Calculated properties

Compound & System & Theory & Remark & Result \\
\hline
tetragonal P42/nmc Hf0.5Zr0.5O2 with Sc substituting 18.8% of the cation sites and charge-compensating vacancies on 4.69% of the O sites & fully relaxed Hf13Zr13Sc6O61 supercell, one special quasi-random structure & DFT (PBEsol) & not checked against measurements; the tetragonal cell is distorted, and is tetragonal only on average; nearer to cubic than to tetragonal & shortest edge of the pseudocubic cell 5.070 Å; middle edge of the pseudocubic cell 5.072 Å; longest edge of the pseudocubic cell 5.075 Å \\
gaseous TePh & name: phenyltellurium & ωB97M-V//ωB97X-D3(BJ) & not checked against measurements & adiabatic ionization energy 7.97 eV \\
a-SiO2 with an OH site density of 4.1 sites/nm² & tetrakis(dimethylamido)hafnium adsorbed on a full inhibitor layer of dichlorodimethylsilane (bound by SiMe2Cl2 + H* → SiC2H6Cl* + HCl; 2.8 per nm²), less one molecule per cell,, slab cell with a surface area of 1.45 nm² & r2SCAN+rVV10 & one patch of a glass that a learned potential made; the slab has a lower form & shortest distance from the molecule's Hf to an inhibitor's H 3.35 Å; height of the precursor's Hf above the undisturbed layer's top heavy atom 1.6 Å; net Bader charge of the adsorbed molecule 0.02 e \\
amorphous-phase InGaZnO4 & O atom (bonded to 3 In and 1 Zn; 3.20 Å from the defect) at an O vacancy holding one H (charge -1; as H on metal; the missing O was bonded to 2 In, 1 Ga and 1 Zn; nearest metals In at 1.6 Å, In at 2.0 Å, Zn at 2.2 Å, Ga at 3.3 Å and Ga at 3.4 Å) & LAK on r2SCAN geometries & such values missed their lab check; a learned potential made the glass; metals trap two of the electrons, and in HSE06 such forms are almost never as stable as charge +1 & quadrupole coupling C_Q of ¹⁷O 1.28 MHz \\